Computed values

crystal & functional & remark & inverse interface capacitance with frozen ions [m²/F] & added equivalent oxide thickness with frozen ions [Å] \\
\hline
HfO2 (100) (Pca2_1) on Ni (100) (Fm-3m) & r²SCAN+rVV10 & an idealized interface; this method failed its lab check & -0.3 & -0.1 \\
LaAlO3 (01-12) (R-3c) (distorted by relaxation) on single-layer WS2 & r²SCAN+rVV10 & an idealized interface; this method failed its lab check & 7.8 & 2.7 \\
MgF2 (100) (P4_2/mnm) on Nb (100) (Im-3m) & r²SCAN+rVV10 & an idealized interface; this method failed its lab check & -2.1 & -0.7 \\
Si3N4 (0001) (P6_3/m) on Mo (111) (Im-3m) & r²SCAN+rVV10 & an idealized interface; this method failed its lab check & -1.6 & -0.6 \\
BaZrO3 (100) (Pm-3m) on Au (100) (Fm-3m) & r²SCAN+rVV10 & an idealized interface; this method failed its lab check & -0.7 & -0.2 \\
P21 HfZrO4(10-2) on Fm-3m Pt(111) & r²SCAN+rVV10 & an idealized interface; this method failed its lab check & 1.0 & 0.3 \\
HfO2 (100) (Pca2_1) on HfN (100) (Fm-3m) & r²SCAN+rVV10 & an idealized interface; this method failed its lab check & -1.3 & -0.5 \\
SiO2 (101) (P4_12_12) on single-layer GaSe & r²SCAN+rVV10 & an idealized interface; this method failed its lab check & -0.1 & 0.0 \\
HfZrO4 (001) (P-1) on Mo (100) (Im-3m) & r²SCAN+rVV10 & an idealized interface; this method failed its lab check & -1.8 & -0.6 \\
LaOF (001) (P4/nmm) on TaC (100) (Fm-3m) & r²SCAN+rVV10 & an idealized interface; this method failed its lab check & 0.3 & 0.1 \\
Fm-3m ZrO2(110), distorted by relaxation, on Im-3m Ta(110) & r²SCAN+rVV10 & an idealized interface; this method failed its lab check & -2.2 & -0.8 \\
ZrSiO4 (110) (I4_1/amd) on RuO2 (100) (P4_2/mnm) & r²SCAN+rVV10 & an idealized interface; this method failed its lab check & 1.2 & 0.4 \\